DFT results

HSE06 gives V18Cu2NiP3 (P3, #143) a calculated band gap of 0.00 eV. rev-vdW-DF2 gives a (100) slab of LaPdSb2 (about 9 Å thick, with Sn for the outermost Sb) (remark: doubtful) a density of states within about 0.2 eV of the Fermi level of 0.496 states/eV per atom. LDA gives a neutral Te-on-Si antisite (site 1 of 2) in La5Si2Te (Fmmm) (32-atom cell) a density of states within about 0.4 eV of the Fermi level of 1.119 states/eV per atom. PBEsol gives HfFeIr2Ni2Ga2 (P-4m2, #115) a volume of 13.4 Å³/atom. rMS-RPBEl gives Ba2Mg3Si4 (P-1, #2) a density of states within about 0.4 eV of the Fermi level of 0.258 states/eV per atom. LDA predicts that an indium substitutional on gold (In_Au) (5-fold site) in Sr2Au3AgGa4 (C222, #21) (1 in 9) has a density of states within about 0.4 eV of the Fermi level of 0.438 states/eV per atom. PET-OMat-S (machine-learned potential) gives Sc3Ir2Ni (P4/mmm, #123) a bulk modulus of 136 GPa. rev-vdW-DF2 gives a neutral strontium monovacancy (V_Sr) in SrCaNi4Sn2 (P-6m2, #187) (32-atom cell) a density of states within about 0.4 eV of the Fermi level of 0.682 states/eV per atom. vdW-DF-C09 gives a (110)-oriented surface of BaMgGe (P213, #198) (5.1 Å film) an ionization energy of 1.83 eV. SevenNet-0 (machine-learned potential) predicts that an aluminum substitutional on tin (Al_Sn) in La4Sn3 (I-43d, #220) (1 in 12) has a substitution energy of 1.39 eV. PET-OMat-S (machine-learned potential) gives a neutral nitrogen monovacancy (V_N) in lithium magnesium nitride (LiMgN) (F-43m, #216) (48-atom cell, from the pure elements) a formation energy of 3.20 eV. r²SCAN gives neutral antisite platinum on the magnesium sublattice (Pt_Mg) (next to 7 Pt and 1 Rh) in Mg3RhPt2 (P-3m1, #164) (48-atom cell, from the pure elements) a formation energy of 1.95 eV.